Calculated properties

Calculations on an O vacancy with added H and OH near the interface of SiO2 on Si0.75Ge0.25(001) strained to Si (0.3 Å deep in Si0.75Ge0.25, measured from interface 1) with HSE (remark: one site in one model; a lower structure may be missing; not checked against measurements) yield a passivation reaction energy (negative if exothermic) exchanging atoms with H2 molecules and O2 molecules (Fermi level at mid-gap of Si0.75Ge0.25) of -3.72 eV and a passivation reaction energy (negative if exothermic) from H2O (Fermi level at mid-gap of Si0.75Ge0.25) of -1.11 eV.